First-principles data

compound	symmetry	system	theory	result
Nb	Im-3m	interstitial S at the 1/2⟨111⟩ edge dislocation, Burgers vector 1/2⟨111⟩, line along ⟨112⟩, glide plane (110), one defect per 8.0 Å of line	PBEsol	S nearest-neighbour distance in bulk 2.25 Å; net charge on the sulfur atom from Löwdin population analysis, in the bulk 0.23 e
C	Fd-3m	S on C's site at the 30° Shockley partial, Burgers vector 1/6⟨112⟩, line along ⟨110⟩, glide plane (111), core structure: glide set, with its core atoms paired along the line, one defect per 10.1 Å of line	r2SCAN	S nearest-neighbour distance at the dislocation core (q = 0) 1.74 Å; Löwdin atomic charge of S at the dislocation core (defect charge state 0) 0.99 e; distance of the lowest-energy site from the dislocation core centre, charge state 0 1.0 Å; Voronoi excess volume, before segregation, of its most favourable core site at charge 0 9.2 %